Computed values

RuSi in Pm-3m, tensile axis ∥ [111], all other σ_ij = 0 by r2SCAN (remark: past the first instability in r2SCAN) → strain energy (at 25% tensile strain) 284.3 meV/atom, strain energy (at 27.5% tensile strain) 320.1 meV/atom, strain energy (at 30% tensile strain) 355.3 meV/atom, strain energy (at 32.5% tensile strain) 389.6 meV/atom
amorphous-phase InGaZnO4, O atom (neighbours Zn at 1.93 Å (which has 4 O), Ga at 1.96 Å (4 O), Zn at 2.01 Å (5 O), In at 2.21 Å (6 O); 2.51 Å from the defect) at interstitial H (charge -1; as H on metal; nearest metals Ga at 1.7 Å, Zn at 1.7 Å, Zn at 2.8 Å, Ga at 3.1 Å and Zn at 3.2 Å) by r2SCAN (remark: such values missed their lab check; a learned potential made the glass; usually not the lowest form at this charge; the sign means little, as η is near 1) → quadrupole coupling C_Q of ¹⁷O 1.76 MHz, field-gradient asymmetry η 0.94
HF adsorbed on α-cristobalite SiO2(101) with 4.9 Cl per nm², coverage 0.61 per nm², intact by RPA@PBEsol//r²SCAN+rVV10 (remark: not checked against measurements) → adsorption energy (negative if bound) -0.14 eV
the reaction cyclo[CCH(O)CHCCHCH]* → CHCCHCHCCHO* on W(110) by r²SCAN+rVV10//rev-vdW-DF2 (remark: the same calculation in rev-vdW-DF2 missed its lab check) → activation barrier from the adsorbed reactant 0.24 eV
(Mg, Ti)-codoped w-AlN with Mg on 12.5% and Ti on 12.5% of cation sites, zero pressure, one Al36Mg6Ti6N48 SQS by r2SCAN (remark: the same calculation in r2SCAN+rVV10 missed its lab check) → optical permittivity perpendicular to c 4.75, optical permittivity along c 5.08
amorphous oxide with a metal composition of In:Ga:Zn = 1:1:2, Zn atom (neighbours O at 1.98, 1.98 and 2.02 Å; H at 1.61 Å; nearest metal Zn at 2.94 Å; 1.61 Å from the defect) at an O vacancy holding one H (charge -1; as H on metal; the missing O was bonded to 1 In, 1 Ga and 2 Zn; nearest metals Zn at 2.1 Å, In at 2.3 Å, Zn at 2.3 Å, Ga at 2.5 Å and Ga at 3.4 Å) by HSE06 on r²SCAN geometries (remark: such values missed their lab check; a learned potential made the glass; metals trap two of the electrons, and in HSE06 such forms are almost never as stable as charge +1; includes a lasting rearrangement of the glass) → quadrupole coupling C_Q of ⁶⁷Zn -18.1 MHz, field-gradient asymmetry η 0.22
amorphous HfO2 surface with an OH density of 6.7 nm⁻², etch step *Hf + *OH + HCl(g) + H2O(g) → *Hf-Cl + H2O(g) + H2O(g) (HCl turning OH into H2O, with H2O as the proton's relay), periodic surface cell, 1.19 nm² in area by ωB97M-V//r²SCAN+rVV10 (remark: not checked against measurements; no saddle was found; one patch of a glass that a learned potential made; the barrier from the intact adsorbed state is unknown) → overall barrier (largest rise from any state to a later one, desorption included) 1.19 eV
an isolated pair of neutral B and V atoms, lowest electronic state found, classical scattering by the repulsive part of the potential, by centre-of-mass energy by scalar-relativistic CCSD(T) (remark: not checked against measurements; less sure, as one determinant describes the pair poorly) → momentum-transfer cross section (at 100 eV) 1.81 Å², momentum-transfer cross section (at 300 eV) 1.01 Å², momentum-transfer cross section (at 1000 eV) 0.423 Å², momentum-transfer cross section (at 3000 eV) 0.166 Å²
substitutional Sb on one Si site 5.6 Å below the Si-terminated ZrSi2(021) surface, axes c < a < b by r²SCAN+rVV10 on rescaled rev-vdW-DF2 geometries (remark: the same calculation in rev-vdW-DF2 missed its lab check on pure metals) → substitution energy (Sb taken from gaseous SbH3 minus 3/2 H2, Si returned to solid Si) -0.08 eV
isolated Ge⁰–Re⁰ atom pair, lowest-energy state found, with respect to the isolated atoms by scalar-relativistic CCSD(T) (remark: not checked against measurements; lacks spin-orbit coupling, which matters here) → interaction energy (1 Å apart) 179.7 eV, interaction energy (1.1 Å apart) 113.5 eV, interaction energy (1.2 Å apart) 72.65 eV, interaction energy (1.4 Å apart) 29.38 eV, interaction energy (1.6 Å apart) 10.21 eV, interaction energy (1.8 Å apart) 1.784 eV
rutile TiO2 in P42/mnm, Co_i by DD-RSH-CAM (remark: a lower state may be missing; this method missed its lab check on levels) → zero phonon line (electron capture at charge +3) 2.11 eV, relaxation energy (electron capture at charge +3) 1.01 eV, mean phonon energy (electron capture at charge +3) 84 meV, lower bound on the Huang Rhys factor (electron capture at charge +3) 12.0, classical barrier to nonradiative capture (electron capture at charge +3) 0.30 eV, emission peak if radiative (electron capture at charge +3) 1.09 eV
bare Ru(0001) slab, reaction [CHO2]* + Ru(tmm)(CO)3 → [CHO2]Ru(tmm)(CO)2* + CO (Ru(tmm)(CO)3 = tricarbonyl(trimethylenemethane)ruthenium) at a full inhibitor layer of HCOOH (bound by HCOOH → CHO2* + ½ H2; 7.6 per nm²), less one molecule per cell,, in-plane cell area 1.57 nm², pressure of the gas 10 Pa by transition-state theory on optB88-vdW//r²SCAN+rVV10 (remark: not checked against measurements; from a constrained structure, not a true saddle; the final products' energy is unknown; with estimated vibrations) → log10 of the net rate per site in s⁻¹, ignoring competing reactions (150 °C) -22.3, log10 of the net rate per site in s⁻¹, ignoring competing reactions (250 °C) -18.3, log10 of the net rate per site in s⁻¹, ignoring competing reactions (350 °C) -15.5
amorphous Al2O3 with 7.2 OH per nm², bis(ethylbenzene)molybdenum adsorbed on a full inhibitor layer of aniline (bound by aniline + OH* → C6H6N* + H2O; 4.5 per nm²), 1.11 nm² cell by HSE06-D3(BJ)//r²SCAN+rVV10 (remark: not checked against measurements; crowded by its periodic images; one patch of a glass that a learned potential made; the slab has a lower form) → molecular adsorption energy (negative if bound) -0.82 eV
isolated Li⁰–V⁰ atom pair, lowest-energy state found, with respect to the isolated atoms by scalar-relativistic Hartree-Fock (remark: not checked against measurements) → interaction energy (1.3 Å apart) 7.337 eV, interaction energy (1.4 Å apart) 5.529 eV, interaction energy (1.5 Å apart) 4.226 eV, interaction energy (1.6 Å apart) 3.283 eV, interaction energy (1.8 Å apart) 2.024 eV, interaction energy (2 Å apart) 1.252 eV
gas-phase DI process e⁻ + Mo(C2H4)(CO) → 2e⁻ + Mo(CO)⁺ + C2H4 by B2GP-PLYP-D3(BJ)//ωB97X-D3(BJ) (remark: not checked against measurements; a ground state's spin is unsure) → thermochemical threshold energy at 0 K 7.90 eV
saddle point for the gas-phase Si(CH3)4 + HCl → SiCl(CH3)3 + CH4 protonolysis reaction, reaction path with 2S+1 = 1 by ωB97X-D3(BJ) → Si-C distance (breaking bond) 2.21 Å, Si-C Mayer bond order (breaking bond) 0.52, H-Cl distance (breaking bond) 1.84 Å, H-Cl Mayer bond order (breaking bond) 0.30, Si-Cl distance (forming bond) 2.80 Å, Si-Cl Mayer bond order (forming bond) 0.33